{"formula": "cubic lanthanum oxide", "case": "tantalum dopant on a lanthanum site, 24d site, 6-fold O coordination, mean distance 2.45 Å", "xc": "r2SCAN", "r_min(Ta–O), charge state q = +2 [Å]": 1.99, "off-center displacement of Ta (charge state +2) [Å]": 0.03}
{"formula": "alpha-niobium dioxide", "case": "tantalum in an interstitial position", "xc": "r2SCAN", "remark": "this charge state isn't settled", "r_min(Ta–O), charge state q = +3 [Å]": 2.11, "r_min(Ta–O), charge state q = +1 [Å]": 2.11}